When Cl on O's site next to Y on Zr's site in monoclinic ZrO2 (space group P21/c) (charge +1, spin 1/2, on the O site with 3 Zr at a mean 2.09 Å, about C1 symmetry, nucleus: Zr with 6 O at 2.04 to 2.23 Å and 1 Cl at 2.57 Å, 4.92 Å from the atom with the most spin) is calculated with DD-PBE0 on HSE06 geometries (remark: this charge is never the stable one), the quadrupole coupling eQVzz/h of ⁹¹Zr is -42.3 MHz and the net spin on the atom (in its Voronoi cell) is 0.015 electrons.

When an aluminum–tantalum defect pair (Al<sub>Zr</sub>–Ta<sub>Hf</sub>) in ordered Hf<sub>0.5</sub>Zr<sub>0.5</sub>O<sub>2</sub> (space group Pc) (polar orthorhombic phase, Hf and Zr in alternate (001) planes, charge +1, spin 1/2, about C1 symmetry, nucleus: Zr with 7 O at 2.04 to 2.30 Å, 3.67 Å from the atom with the most spin) is calculated with hybrid DFT (HSE06) (remark: not checked against measurements; a lower, rearranged state exists; the sign means little, as η is near 1), the quadrupole coupling eQVzz/h of ⁹¹Zr is -19.4 MHz and the field-gradient asymmetry η is 0.92.

When a germanium–zirconium defect pair (Ge<sub>Al</sub>–Zr<sub>Al</sub>) in aluminum nitride (AlN) (charge +1, spin 1/2, about Cs symmetry, nucleus: Zr with 5 N at 2.04 to 2.71 Å, part of the defect and with the most spin) is calculated with DD-PBE0 on HSE06 geometries (remark: not checked against measurements; this charge is never the stable one), the quadrupole coupling eQVzz/h of ⁹¹Zr is -27.7 MHz.